## amorphous InGaZnO4 of low density (5.53 g/cm³), H atom (neighbours In at 2.11 Å (which has 5 O); nearest O at 1.98 and 2.65 Å) at interstitial H (charge 0; as H on metal; nearest metals In at 2.1 Å, In at 2.7 Å, In at 2.8 Å, Zn at 3.0 Å and In at 3.4 Å)
LAK on r2SCAN geometries results
remark: a learned potential made the glass; this form is never the stable one in HSE06
integrated s spin density within the atom's PAW sphere: 0.255 electrons

## a-InZnO (In:Zn = 1:3), Zn atom (neighbours O at 1.87, 1.94, 2.00 and 2.10 Å; nearest metal Zn at 2.83 Å; 3.14 Å from the defect) at interstitial H (charge 0; as H on metal; nearest metals Zn at 1.7 Å, Zn at 2.0 Å, Zn at 2.0 Å, Zn at 2.7 Å and Zn at 3.1 Å)
LAK on r2SCAN geometries results
remark: a learned potential made the glass; the structure isn't a minimum in HSE06; this form is never the stable one in HSE06
integrated s spin density within the atom's PAW sphere: -0.002 electrons
p component of the local spin magnetization in the PAW sphere: -0.002 electrons
d-orbital spin population in the atom's PAW sphere: 0.004 electrons

## a-InGaO (In:Ga = 3:1), Ga atom (neighbours O at 1.83, 1.84 and 1.84 Å; nearest metal Ga at 2.92 Å; 1.72 Å from the defect) with the most spin in its sphere at an O vacancy (charge +1; the missing O was bonded to 1 In and 2 Ga; nearest metals Ga at 1.7 Å, Ga at 2.2 Å, In at 2.2 Å, In at 3.2 Å and Ga at 3.2 Å)
LAK on r2SCAN geometries results
remark: a learned potential made the glass; this form is never the stable one in HSE06
integrated s spin density within the atom's PAW sphere: 0.089 electrons
p component of the local spin magnetization in the PAW sphere: 0.108 electrons
d-orbital spin population in the atom's PAW sphere: 0.008 electrons

## amorphous In-Zn oxide (In:Zn = 1:2), O atom (neighbours Zn at 1.96 Å (which has 4 O), Zn at 2.01 Å (4 O), In at 2.09 Å (4 O), In at 2.35 Å (5 O); 2.66 Å from the defect) at an O vacancy (charge +1; the missing O was bonded to 2 In and 2 Zn; nearest metals In at 2.0 Å, Zn at 2.1 Å, In at 2.2 Å, Zn at 2.9 Å and Zn at 3.5 Å)
r²SCAN results
remark: a learned potential made the glass; it may ionize in a larger cell; this form is never the stable one in HSE06
integrated s spin density within the atom's PAW sphere: 0.006 electrons
p component of the local spin magnetization in the PAW sphere: 0.034 electrons

## amorphous Ga-Zn oxide (Ga:Zn = 1:1), O atom (neighbours Ga at 1.80 Å (which has 4 O), Ga at 1.81 Å (3 O); 3.43 Å from the defect) at an O vacancy holding one H (charge 0; as H on metal; the missing O was bonded to 1 Ga and 3 Zn; nearest metals Zn at 1.7 Å, Zn at 2.0 Å, Ga at 2.2 Å, Zn at 2.7 Å and Ga at 3.3 Å)
r²SCAN results
remark: a learned potential made the glass; this form is never the stable one in HSE06
integrated s spin density within the atom's PAW sphere: 0.004 electrons
p component of the local spin magnetization in the PAW sphere: 0.097 electrons

## a-In–Ga–Zn–O with cation ratio In:Ga:Zn = 2:1:2, In atom (neighbours O at 2.06, 2.09, 2.09, 2.11 and 2.17 Å; nearest metal Ga at 2.99 Å; 3.77 Å from the defect) at interstitial H (charge 0; as H on metal; nearest metals Zn at 1.7 Å, Zn at 1.8 Å, In at 2.9 Å, In at 3.3 Å and In at 3.5 Å)
r²SCAN results
remark: a learned potential made the glass; the structure isn't a minimum in HSE06; this form is never the stable one in HSE06
integrated s spin density within the atom's PAW sphere: -0.003 electrons
p component of the local spin magnetization in the PAW sphere: 0.000 electrons
d-orbital spin population in the atom's PAW sphere: 0.003 electrons

## a-In–Ga–Zn–O with cation ratio In:Ga:Zn = 1:3:2, O atom (neighbours Ga at 1.88 Å (which has 3 O), Ga at 1.88 Å (4 O), Zn at 1.96 Å (4 O); 2.75 Å from the defect) at an O vacancy (charge +1; the missing O was bonded to 3 In and 1 Ga; nearest metals Ga at 1.8 Å, In at 2.4 Å, In at 2.5 Å, In at 2.6 Å and Zn at 3.0 Å)
HSE06 on r2SCAN geometries results
remark: a learned potential made the glass; this form is never the stable one in HSE06
integrated s spin density within the atom's PAW sphere: 0.008 electrons
p component of the local spin magnetization in the PAW sphere: 0.043 electrons

## amorphous In-Ga-Zn oxide (In:Ga:Zn = 5:1:6), Zn atom (neighbours O at 1.94, 1.97 and 2.07 Å; H at 1.67 Å; nearest metal Zn at 2.65 Å; 1.67 Å from the defect) at interstitial H (charge 0; as H on metal; nearest metals Zn at 1.7 Å, Zn at 1.7 Å, In at 3.0 Å, Ga at 3.3 Å and Zn at 3.7 Å)
r²SCAN results
remark: a learned potential made the glass; the structure isn't a minimum in HSE06; this form is never the stable one in HSE06
integrated s spin density within the atom's PAW sphere: 0.002 electrons
p component of the local spin magnetization in the PAW sphere: 0.020 electrons
d-orbital spin population in the atom's PAW sphere: 0.054 electrons